Calculated properties

DFT (PBEsol) run on a single Co adatom on Ag(111) under 3% of biaxial compression (remark: the same calculation in r2SCAN+rVV10 missed its lab check on metal adatoms) finished: adatom binding energy relative to the free atom (negative = bound) = -2.654 eV
rev-vdW-DF2 run on a single Mg adatom on Ge(100)-(2×1), with one H on each dimer atom (remark: the same calculation in r2SCAN+rVV10 missed its lab check on metal adatoms) finished: adatom binding energy relative to the free atom (negative = bound) = -0.328 eV
r2SCAN+rVV10 run on single W adatom on the Ta_0.75Ni_0.25 top layer of Ta(110) (remark: this method missed its lab check on metal adatoms; the adatom is metastable, as it's lower once it enters or rearranges the surface; the slab's magnetism may be an artefact; the added element's arrangement is assumed) finished: adatom binding energy relative to the free atom (negative = bound) = -6.612 eV
r2SCAN+rVV10 run on isolated Ge adatom on the bare MgO(100) surface (remark: not checked against measurements) finished: adatom binding energy relative to the free atom (negative = bound) = -1.807 eV
rev-vdW-DF2 run on Rh_1 on monolayer MoTe2 (remark: the same calculation in r2SCAN+rVV10 missed its lab check on metal adatoms) finished: adatom binding energy relative to the free atom (negative = bound) = -3.372 eV
r2SCAN+rVV10 run on a single Zr adatom on bare θ-TaN(0001), ending in Ta (remark: this method missed its lab check on metal adatoms; the program warned about an electronic state; the slab's magnetism may be an artefact) finished: adatom binding energy relative to the free atom (negative = bound) = -6.283 eV
r2SCAN+rVV10 run on isolated S adatom on the bare RuAl(110) surface (remark: not checked against measurements; the program warned about an electronic state; the slab's magnetism may be an artefact) finished: adatom binding energy relative to the free atom (negative = bound) = -5.477 eV
DFT (PBEsol) run on isolated S adatom on Cu(100) (remark: not checked against measurements) finished: adatom binding energy relative to the free atom (negative = bound) = -5.456 eV
HSE06+D3(BJ)//r2SCAN+rVV10 run on N₁ on the siloxane-bridged α-quartz SiO2(0001) surface (remark: not checked against measurements; the adatom is metastable, as it's lower once it enters or rearranges the surface) finished: adatom binding energy relative to the free atom (negative = bound) = -0.079 eV
RPBE run on a single Co adatom on Mo(110) with Zr in a quarter of its top layer (remark: the same calculation in r2SCAN+rVV10 missed its lab check on metal adatoms; functionals disagree on its spin; the added element's arrangement is assumed) finished: adatom binding energy relative to the free atom (negative = bound) = -4.060 eV
DFT (PBEsol) run on isolated Nb adatom on Pd(111) (remark: the same calculation in r2SCAN+rVV10 missed its lab check on metal adatoms) finished: adatom binding energy relative to the free atom (negative = bound) = -7.080 eV
RPBE run on isolated Bi adatom on Nb(110) (remark: the same calculation in r2SCAN+rVV10 missed its lab check on metal adatoms) finished: adatom binding energy relative to the free atom (negative = bound) = -3.483 eV
RPBE run on isolated Al adatom on strained W(110) (in-plane εxx = εyy = −1.5%) (remark: the same calculation in r2SCAN+rVV10 missed its lab check on metal adatoms) finished: adatom binding energy relative to the free atom (negative = bound) = -3.566 eV
r2SCAN+rVV10 run on isolated Ti adatom on strained Ru(0001) (in-plane εxx = εyy = −3%) (remark: this method missed its lab check on metal adatoms) finished: adatom binding energy relative to the free atom (negative = bound) = -5.707 eV
DFT (PBEsol) run on a single Co adatom on one layer of pseudomorphic Ru on Pt(111) (remark: the same calculation in r2SCAN+rVV10 missed its lab check on metal adatoms; the added element's arrangement is assumed) finished: adatom binding energy relative to the free atom (negative = bound) = -5.557 eV
r2SCAN+rVV10 run on isolated Si adatom on the bare RuO2(110) surface (remark: not checked against measurements; the slab's magnetism may be an artefact) finished: adatom binding energy relative to the free atom (negative = bound) = -5.720 eV
DFT (PBEsol) run on Os₁ on H-passivated diamond(111) (one H per top C atom) (remark: the same calculation in r2SCAN+rVV10 missed its lab check on metal adatoms; the adatom is metastable, as it's lower once it enters or rearranges the surface; it has partly or wholly broken a bond of the surface) finished: adatom binding energy relative to the free atom (negative = bound) = -1.985 eV
RPBE run on isolated Mn adatom on Au(111) (remark: the same calculation in r2SCAN+rVV10 missed its lab check on metal adatoms) finished: adatom binding energy relative to the free atom (negative = bound) = -2.164 eV
rev-vdW-DF2 run on a single V adatom on monolayer 1T-SnS2 (remark: the same calculation in r2SCAN+rVV10 missed its lab check on metal adatoms) finished: adatom binding energy relative to the free atom (negative = bound) = -5.192 eV
DFT (PBEsol) run on a single Pt adatom on monolayer h-BN under 3% of biaxial tension (remark: the same calculation in r2SCAN+rVV10 missed its lab check on metal adatoms) finished: adatom binding energy relative to the free atom (negative = bound) = -2.345 eV
RPBE run on Al/Co(0001) (single adatom, 1.5% biaxial tensile strain) (remark: the same calculation in r2SCAN+rVV10 missed its lab check on metal adatoms) finished: adatom binding energy relative to the free atom (negative = bound) = -3.151 eV
rev-vdW-DF2 run on lone Mn adatom on F/Si(111) with every first-layer Si atom bearing one F (remark: the same calculation in r2SCAN+rVV10 missed its lab check on metal adatoms; functionals disagree on its spin; an idealized termination) finished: adatom binding energy relative to the free atom (negative = bound) = -0.797 eV